DFT results

Q: What does r²SCAN give for tetragonal MoHfZrN3 (space group I4mm)?
A: The volumetric mass density is 9.960 g cm⁻³, the mean distance to the closest neighbouring atom is 2.181 angstrom, the a-axis length is 3.159 angstrom, the c-axis lattice parameter is 13.62 angstrom and the average of the 6 shortest interatomic distances from the Hf site is 2.213 angstrom.